DFT results

Q: What does r2SCAN+rVV10 give for tetrakis(dimethylamido)hafnium adsorbed on a full inhibitor layer of 3-hexyne (bound by hexyne → C6H9* + H*; 2.6 per nm²), less one molecule per cell, on bare C54-TiSi2(001) (1.57 nm² cell) (remark: the slab has a lower form)?
A: The shortest hafnium–silicon distance, from the molecule to the surface is 3.00 Å, the shortest nitrogen–titanium distance, from the molecule to the surface is 2.16 Å, the height of the precursor Hf atom above the topmost heavy atom of the undisturbed layer is -0.8 Å and the net Bader charge of the adsorbed molecule is -0.12 e.